Calculated properties

Calculations on a Cl atom (bonded to Si of the surface) of reacted ClF3 (split into Cl (on Si) and 3 × F (on Si)) on Si(100)-(2×1), with one NH2 and one H on each dimer, and every NH2 on the same side of the row (coverage 0.85 per nm²) with PBEsol ΔSCF on r²SCAN+rVV10 geometries (remark: not checked against measurements; other products may be lower) yield a core-level Cl 2p3/2 binding-energy shift (relative to Cl bonded to 3 F in gaseous ClF3) of -8.50 eV.
Calculations on a Cl atom (in ClMoO2; bonded to Mo) of the adsorbed product of the step O-H* + MoO2Cl2 → O-MoO2Cl* + HCl on AlN(10-10), with one OH on each top Al and one H on each top N (coverage 1.08 per nm²) with PBEsol ΔSCF on r²SCAN+rVV10 geometries (remark: not checked against measurements; the surface is metastable, as it has a lower form; the product may have lower forms) yield a core-level Cl 2p3/2 binding-energy shift (relative to Cl bonded to Mo in gaseous MoO2Cl2) of -2.66 eV.
With HSE06 ΔSCF on r²SCAN+rVV10 geometries, we obtain for a Cl atom (bonded to Ti, and to In of the surface) of intact adsorbed TiCl4 on amorphous InGaZnO4 surface with OH at an areal density of 6.9 nm⁻² (coverage 0.86 per nm²) (remark: not checked against measurements; one small patch, and a learned potential made the glass; the surface is metastable, as it has a lower form; a bond of the surface opens) a core-level Cl 2p3/2 binding-energy shift (relative to Cl bonded to Ti in gaseous TiCl4) of -2.03 eV.
With RPBE ΔSCF on r²SCAN+rVV10 geometries, we obtain for a Cl atom (bonded to Al and 2 Ru of the surface; one of 2 alike) of reacted PCl3 (split into P (on Al and Ru) and 3 × Cl (on Al and Ru)) on clean RuAl(110) slab (coverage 1.00 per nm²) (remark: not checked against measurements; other products may be lower) a core-level Cl 2p3/2 binding-energy shift (relative to Cl bonded to P in gaseous PCl3, after adding the adsorbate-free surface's work function) of -2.85 eV.